When Mg2CdZn3O6 (Pm) is calculated with MACE-MPA-0 (machine-learned potential), the shear modulus (Hill average) is 59.81 GPa, the Young's modulus (Hill average) is 158.2 GPa, the highest zone-centre vibration of the computed cell is 541.8 cm⁻¹ and the energy of mixing from MgZnO2 and CdZnO2 in the Pm structure is 21.64 meV/atom.

When the (1 0 0) face of PtNiGeSi (#31) (7.1 Å film) is calculated with DFT-PBE, the density of states within about 0.2 eV of the Fermi level is 0.458 states/eV per atom.

We ran CHGNet 0.3.0 (machine-learned potential) on the (0 0 1) face of Rh3Te4 (#12) (17.8 Å film) and found that its surface energy is 0.5 J/m².

We ran DFT-PBEsol on the (001) surface of B33 ZrNi (Cmcm) (10.1 Å film) and found that its work function is 4.0 eV.